Computed values

Task: estimate the DFT-r2SCAN result for InGaZnO4:W (R3m) at a doping concentration of 4.9×10²⁰ cm⁻³ (4% of Ga replaced) (crystal with Ga and Zn in separate layers, periodic array of neutral dopants, at the undoped r2SCAN lattice, site symmetry 3m, no spin-orbit coupling) (remark: not checked against measurements; another form is close in energy, and other methods may prefer it).
Answer: E_F − E_C (undoped host with the same number of electrons in jellium) 0.789 eV

Task: estimate the HSE06 on r2SCAN geometries result for In_Zn-doped MgZnO2 (Pmc21) at 6.25% site fraction, 1.3×10²¹ In/cm³ (ordered alloy, periodic array of neutral dopants, at the undoped r2SCAN lattice, no spin-orbit coupling) (remark: not checked against measurements).
Answer: Fermi energy measured from the bottom of the conduction band 1.033 eV

Task: estimate the HSE06 on r2SCAN geometries result for Cl_S-doped wurtzite CdS (P63mc, 6.25% of S sites, 1.2×10²¹ cm⁻³) (periodic array of neutral dopants, at the undoped r2SCAN+rVV10 lattice, no spin-orbit coupling) (remark: not checked against measurements).
Answer: E_F − E_C (undoped host with the same number of electrons in jellium) 1.424 eV

Task: estimate the DFT-r2SCAN result for tetragonal SnO2 (P42/mnm) doped with 5.7×10²⁰ cm⁻³ I (1.04% of the O sites) (periodic array of neutral dopants, at the undoped r2SCAN lattice, site symmetry m, no spin-orbit coupling) (remark: not checked against measurements; another form is close in energy, and other methods may prefer it).
Answer: Fermi energy measured from the bottom of the conduction band 0.885 eV